Crystal & Space group & Case & Method & Remark & Result \\
\hline
CaCr$_{2}$HfO$_{6}$ & R3 & nickel dopant on a chromium site (NiCr) (site 1 of 2), 1 in 8 & DFT (PBEsol) & doubtful & net spin moment of the cell 0.250 μB; largest spin moment on one atom 2.323 μB \\
M-YTaO$_{4}$ & C2/c & barium dopant on a tantalum site (BaTa), 1 in 4 & AM05 & - & net spin moment of the cell 3.001 μB; largest spin moment on one atom 0.466 μB \\
Zn8S3Se3Te2 & P3m1 & neutral Zn vacancy (site 4 of 8), 48-atom cell & r2SCAN meta-GGA & doubtful: the moment doesn't fit the electron count, so bands are partly filled on this k-mesh & net spin moment of the cell 0.502 μB; largest spin moment on one atom 0.039 μB \\
ramsdellite TiO2 & Pnma & Ca substituting for Ti, 25% Ca & PBEsol+SOC & - & net spin moment of the cell 1.999 μB; largest spin moment on one atom 0.858 μB; largest orbital moment on one atom, in size 0.003 μB \\
TiMnO$_{4}$ & P2$_{1}$/c & nitrogen dopant on an oxygen site (NO) (next to 1 Mn and 2 Ti), 1 in 24 & DFT (PBEsol) & - & net spin moment of the cell 1 μB; largest spin moment on one atom 2.361 μB \\
NiCr2TiO6 & R3 & Bi substituting for Ti, 1 in 4 & AM05 & - & net spin moment of the cell 15 μB; largest spin moment on one atom 2.635 μB \\
Na2NbVS4 & P-6m2 & Ti substituting for V, 1 in 4 & B1WC & doubtful & net spin moment of the cell 0.500 μB; largest spin moment on one atom 0.318 μB \\
InGa$_{7}$TeSe$_{7}$ & P1 & neutral gallium monovacancy (VGa) (site 3 of 7), 32-atom cell & rev-vdW-DF2 & doubtful: the moment doesn't fit the electron count, so bands are partly filled on this k-mesh & net spin moment of the cell 0.578 μB; largest spin moment on one atom 0.137 μB \\
Ga$_{3}$AlSeTe$_{5}$ & Cm & bismuth dopant on a tellurium site (BiTe) (site 2 of 5), 1 in 15 & SCAN+rVV10 & doubtful & net spin moment of the cell 0.205 μB; largest spin moment on one atom 0.034 μB \\
orthorhombic perovskite LaVO$_{3}$ & - & arsenic dopant on an oxygen site (As$_\text{O}$) (5-fold site), 1 in 24 & HISS & not the ground state & net spin moment of the cell 15 μB; largest spin moment on one atom 1.619 μB \\
MgCoCrS$_{4}$ & Imma & neutral sulfur monovacancy (VS) (next to 2 Co, 1 Cr and 1 Mg), 28-atom cell & DFT (PBEsol) & - & net spin moment of the cell 12 μB; largest spin moment on one atom 2.784 μB \\
In$_{3}$Te$_{4}$ & R$\bar{3}$m & chromium dopant on an indium site (CrIn) (site 1 of 2), 1 in 12 & HSE06 hybrid DFT & - & net spin moment of the cell 3.55 μB; largest spin moment on one atom 3.800 μB \\
scheelite-type ScVO4 & I41/a & Zn substituting for Sc, 1 in 10 & r2SCAN meta-GGA & - & net spin moment of the cell 0.998 μB; largest spin moment on one atom 0.041 μB \\
Al$_{5}$P$_{3}$AsSb & R3m & germanium dopant on a phosphorus site (GeP) (site 2 of 3), 1 in 12 & DFT-LDA & doubtful & net spin moment of the cell 0.001 μB; largest spin moment on one atom 0.000 μB \\
ferroelectric LiNbO$_{3}$ & - & neutral fluorine interstitial (F$_\text{i}$), 40-atom cell & vdW-DF & - & net spin moment of the cell 1 μB; largest spin moment on one atom 0.480 μB \\
IrS$_{2}$O$_{8}$ & C2/m & fluorine dopant on an oxygen site (FO) (site 1 of 3), 1 in 24 & DFT-LDA & doubtful: the cells may be in different spin or electronic states, so their differences needn't come from the stated change & net spin moment of the cell 0.321 μB; largest spin moment on one atom 0.219 μB \\